First-principles data

LAK on r2SCAN geometries predicts that a Zn atom (bonded to 4 O; 3.97 Å from the defect) at an O vacancy holding two H (charge 0; as two H on metals; the missing O was bonded to 4 Zn; nearest metals Zn at 1.9 Å, Zn at 1.9 Å, Zn at 2.3 Å, Zn at 2.4 Å and Zn at 3.1 Å) in amorphous In-Zn oxide (In:Zn = 1:5) (remark: such values missed their lab check; a learned potential made the glass) has a ⁶⁷Zn quadrupole coupling constant (C_Q) of -14.1 MHz.